Computed values

| compound | symmetry | case | functional | remark | result |
|---|---|---|---|---|---|
| F8SiZn2 (001) | C2/m | 8.5 Å thick | HSE06 | - | calculated band gap 7.12 eV |
| F3Na2O4SV | P-1 | neutral Va_V center (site 1 of 2), 44-site supercell, all Δμ = 0 relative to the elemental phases | HSE06 | doubtful: it includes the strain energy of another functional's geometry | defect formation energy 9.59 eV |